Simulation summary

[r2SCAN meta-GGA] SmFe2Ge2 (I4/mmm, no. 139): reflectance (450 nm) = 41 %, reflectance (550 nm) = 44 %, reflectance (633 nm) = 50 %, reflectance (650 nm) = 51 %
[r2SCAN meta-GGA] ScMgPdZn (F-43m, no. 216): reflectance (450 nm) = 36 %, reflectance (550 nm) = 42 %, reflectance (633 nm) = 60 %, reflectance (650 nm) = 66 %